DFT results

rev-vdW-DF2 predicts that the band of the C-H stretch of CH2 bonded to two C (mixed with the antisymmetric C-H stretch of CH2 bonded to C and Si; one mode per cell) at the reacting site after the step Si-H* + Si(nPr)Cl3 → Si-Si(nPr)Cl2* + HCl on H–Si(100)(2×1) with one Si–H bond per dimer atom (lateral cell size 1.2 nm²) (remark: not checked against measurements; the product may have lower forms) has an integrated IR absorption intensity per cell, polarised along the surface normal of 0.2 km/mol.
r2SCAN+rVV10 gives the band of the Mo-O stretch of O bonded to Mo and Si (mixed with the Si-O stretch of O bonded to Mo and Si; one mode per cell) at the reacting site after the step O-MoCl4* + NH3 → O-MoCl3(NH2)* + HCl (earlier: MoCl5 binds at O-H and loses Cl as HCl) on α-cristobalite SiO2(101) with a single-silanol density of 4.9 nm⁻² (lateral cell size 1.6 nm²) (remark: not checked against measurements; the product may have lower forms) an integrated IR absorption intensity per cell, polarised along the surface normal of 360 km/mol.